We ran DFT-LDA on a neutral As self-interstitial (As_i) in tetragonal Sc2K2As2O (space group I4/mmm) (35-atom simulation cell, with respect to the elemental phases) (remark: doubtful: it includes the strain energy of another functional's geometry) and found that its formation energy E_f is 1.50 eV.
When a neutral vacancy on the F sublattice (VF) (site 3 of 4) in triclinic InNH5OF4 (space group P-1) (24-atom simulation cell, with respect to the elemental phases) is calculated with DFT-LDA, the formation energy E_f is 5.29 eV.
We ran r²SCAN on a neutral vacancy on the P sublattice (VP) (site 2 of 2) in tetragonal Mg2NaKP2 (space group P4mm) (24-atom simulation cell, with respect to the elemental phases) and found that its formation energy E_f is 4.13 eV.
When a neutral vacancy on the Si sublattice (VSi) in tetragonal Tl2MgSiTe4 (space group I-42m) (32-atom simulation cell, with respect to the elemental phases) is calculated with PET-OMAD-S (machine-learned potential), the formation energy E_f is 2.31 eV.
We ran r2SCAN+D3(BJ)-ATM on a neutral vacancy on the Zn sublattice (VZn) in orthorhombic BaZnO2 (barium zinc oxide) (space group Cmcm) (32-atom simulation cell, with respect to the elemental phases) and found that its formation energy E_f is 4.94 eV.
We ran r²SCAN on neutral Mg on the Mn site (MgMn) (site 1 of 2) in triclinic Mn2MgP2O8F2 (space group P1) (30-atom simulation cell, with respect to the elemental phases) and found that its formation energy E_f is -1.72 eV.
When a neutral vacancy on the Pb sublattice (VPb) (site 3 of 4) in triclinic Pb8S4SeTe3 (space group P-1) (32-atom simulation cell, with respect to the elemental phases) is calculated with PET-OMAD-S (machine-learned potential), the formation energy E_f is 1.54 eV.
When a neutral vacancy on the Sn sublattice (VSn) (site 3 of 3) in trigonal Sn3Ga3Au4 (space group P3m1) (40-atom simulation cell, with respect to the elemental phases) is calculated with r²SCAN (remark: doubtful), the formation energy E_f is 0.65 eV.